DFT results

## Ta2MoGeSi5 (Cm)
PET-OMat-S (machine-learned potential) results
remark: without LO-TO splitting
highest optical phonon frequency at Γ: 370 cm-1

## Ga₃LaN₆Sc₂ (No. 156)
PET-MAD-S 1.6 (machine-learned potential) results
remark: without LO-TO splitting
highest optical phonon frequency at Γ: 660 cm-1

## HfSe₈Zr₃ (No. 164)
optB88-vdW results
remark: without LO-TO splitting
highest optical phonon frequency at Γ: 249 cm-1

## AlN₄Sc₃ (No. 47), biaxially strained by -0.75% in the (100) plane
r²SCAN results
remark: without LO-TO splitting
highest optical phonon frequency at Γ: 705 cm-1

## CaZnSeTe (R3m)
PBEsol results
remark: without LO-TO splitting
highest optical phonon frequency at Γ: 226 cm-1

## calcium selenate (CaSeO₄) (No. 63)
PBEsol results
remark: without LO-TO splitting
highest optical phonon frequency at Γ: 879 cm-1

## rock-salt vanadium carbide (No. 225), pressure: 20 GPa
PET-MAD-S 1.6 (machine-learned potential) results
remark: without LO-TO splitting
highest optical phonon frequency at Γ: 611 cm-1

## MoTi (No. 65)
LDA results
remark: without LO-TO splitting
highest optical phonon frequency at Γ: 244 cm-1